Hf2Au (space group I4/mmm, #139) by r²SCAN -> rigidity modulus 65 GPa, Young's modulus E 170 GPa
Ni2FeOF5 (space group I4_1md, #109) by r2SCAN+U -> D_calc 4.71 g/cm3, signed distance to the hull of all other phases (positive above) 34 meV/atom
GdU2SbO4 (space group P4/mmm, #123) by r²SCAN -> ΔH_f -3.06 eV per atom
LiMnNiSi (space group P4/nmm) by r²SCAN -> volume 11.7 Å³/atom
NaLi2AsO4 (space group Pmn21) by DD-r2SCANH with spin-orbit coupling -> DD-r2SCANH minimum direct gap minus fundamental gap 0.15 eV
Cs2RhO2 (space group Immm, #71) by r²SCAN -> ΔH_f -1.01 eV per atom
BaTcO3 (space group Pm-3m, #221) by HSE -> ΔH_f -2.26 eV per atom
SrCaIn4P4 (space group P-3m1, #164) by HSEsol -> calculated band gap E_g 1.12 eV